crystal, system, functional, remark, result
adlayer of EtCp on Si-terminated IrSi(011) (axes b < a < c), 1.57 nm² cell, RPBE//rev-vdW-DF2, not checked against measurements, "E_f per adsorbate at 0.6 nm⁻² (average, referenced to CH4(g) and H2(g)) 7.88 eV; E_f per adsorbate at 1.3 nm⁻² (average, referenced to CH4(g) and H2(g)) 7.90 eV; E_f per adsorbate at 1.9 nm⁻² (average, referenced to CH4(g) and H2(g)) 7.91 eV; E_f per adsorbate at 2.5 nm⁻² (average, referenced to CH4(g) and H2(g)) 7.94 eV; E_f per adsorbate at 3.2 nm⁻² (average, referenced to CH4(g) and H2(g)) 8.10 eV; E_f per adsorbate at 3.8 nm⁻² (average, referenced to CH4(g) and H2(g)) 8.33 eV"
IrAl(110) slab with Al/Ir termination and a NH2 adsorbate layer, 1.02 nm² cell, RPBE//rev-vdW-DF2, not checked against measurements, "E_f per adsorbate at 1.0 nm⁻² (average, referenced to NH3(g) and H2(g)) -0.02 eV; E_f per adsorbate at 3.9 nm⁻² (average, referenced to NH3(g) and H2(g)) 0.04 eV; E_f per adsorbate at 5.9 nm⁻² (average, referenced to NH3(g) and H2(g)) 0.06 eV; E_f per adsorbate at 7.8 nm⁻² (average, referenced to NH3(g) and H2(g)) 0.09 eV; E_f per adsorbate at 8.8 nm⁻² (average, referenced to NH3(g) and H2(g)) 0.22 eV"